crystal, space group, method, remark, ΔE_f [eV/atom]
CsHHfF6, P1, r²SCAN, doubtful: it includes the strain energy of another functional's geometry, -3.30